Calculated properties

atomic H adsorbed on Al-terminated θ-CuAl2(001) precovered with 21.9 H per nm², slab cell with a surface area of 1.46 nm² by rev-vdW-DF2 (remark: the surface itself rearranges) -> Bader charge on the adsorbate (net) -0.56 e, adsorption-induced work function change -0.16 eV, largest harmonic frequency of the adsorbed species 1465 cm-1
Ti(N(CH3)2)2Cl2 adsorbed on Si-terminated C54-TiSi2(111) precovered with 8.8 Cl per nm², slab cell with a surface area of 1.36 nm² by rev-vdW-DF2 (remark: the surface itself rearranges; the layer rearranges into a lower form than its reference; the search may have missed a lower arrangement of the layer; may include a further rebuilding of the surface) -> Bader charge on the adsorbate (net) 0.02 e, adsorption-induced work function change -0.63 eV, largest harmonic frequency of the adsorbed species 3029 cm-1
SiH₃N(CH₃)₂* on Ni/Si-terminated NiSi(111) precovered with 2.6 PF₃/nm², slab cell with a surface area of 1.16 nm² by rev-vdW-DF2 (remark: the layer rearranges into a higher form than its reference, and a lower one may exist; an adsorbed state may be short-lived) -> Bader charge on the adsorbate (net) -0.06 e, adsorption-induced work function change -0.48 eV, largest harmonic frequency of the adsorbed species 3064 cm-1
RuF₅ on Ru(0001) with 7.9 preadsorbed CO per nm², slab cell with a surface area of 1.02 nm² by rev-vdW-DF2 -> Bader charge on the adsorbate (net) -1.40 e, adsorption-induced work function change 0.78 eV, largest harmonic frequency of the adsorbed species 615 cm-1
MoO₂Br₂ on Mo(110) with 10.7 preadsorbed CO per nm², slab cell with a surface area of 1.12 nm² by rev-vdW-DF2 (remark: it may split as it lands) -> Bader charge on the adsorbate (net) -1.09 e, adsorption-induced work function change -0.29 eV, largest harmonic frequency of the adsorbed species 544 cm-1
CoCp(CO)2 adsorbed on Si(110), with one H on each top Si atom, coverage 0.80 per nm², intact by r2SCAN+rVV10 -> Bader charge on the adsorbate (net, positive for electron loss) -0.01 e, VL shift upon adsorption -0.35 eV
HN(CH3)2 adsorbed on Al-terminated γ-TiAl(110) precovered with 17.5 Al per nm², slab cell with a surface area of 1.37 nm² by rev-vdW-DF2 -> Bader charge on the adsorbate (net) -0.12 e, adsorption-induced work function change -0.77 eV, largest harmonic frequency of the adsorbed species 3235 cm-1
AlH(CH₃)₂ adsorbed on Br-precovered (7.2 nm⁻²) Al-terminated Al₃Ta(110), slab cell with a surface area of 1.4 nm² by rev-vdW-DF2 (remark: the surface itself rearranges; the layer rearranges into a lower form than its reference; may include a further rebuilding of the surface) -> Bader charge on the adsorbate (net) 0.02 e, adsorption-induced work function change -0.24 eV, largest harmonic frequency of the adsorbed species 3030 cm-1